GaAlSb2 [I-42d] / r2SCAN+rVV10 / E_f -0.22 eV atom⁻¹
Mo3O8 [P21/m] / r2SCAN+U / E_f -1.90 eV atom⁻¹